DFT results

| crystal | case | functional | remark | initial-state oxygen 1s core-electron binding energy minus its mean value in the film without defects [eV] | initial-state contribution to the O 1s binding energy shift, referenced to the same atom with no defect present [eV] |
|---|---|---|---|---|---|
| amorphous InGaZnO4 (cooled at 3 K/ps) | O atom (bonded to 2 In and 1 Ga; 3.77 Å from the defect) at interstitial H (charge -1; as H on metal; nearest metals Zn at 1.8 Å, In at 2.0 Å, Zn at 2.1 Å, Ga at 3.1 Å and Ga at 3.4 Å) | DFT (r2SCAN) | not checked against measurements; a learned potential made the glass; usually not the lowest form at this charge; includes a lasting rearrangement of the glass; without the cell's charged background, about 0.2 eV higher per unit of positive charge; with the core hole its sign may differ | -0.20 | -0.01 |